Sc3Se2S (Immm), (100) surface, 3.7 Å film by r²SCAN+SOC → density of electronic states g(E) within roughly 0.2 eV on either side of the Fermi level 0.675 states/eV per atom
InGaZnO$_{4}$ (R3m), Se substituting for Ga (SeGa), site fraction 1/4 by r2SCAN meta-GGA → energy of substitution 6.15 eV
VCuZn$_{6}$ (P4/mmm) by r2SCAN meta-GGA → a-axis length 3.957 Å, unit-cell edge length c 6.844 Å
Ta$_{3}$Mo (Pmma), (100) surface plane, thickness t = 9.2 Å by DFT (PBEsol) → work function φ 4.78 eV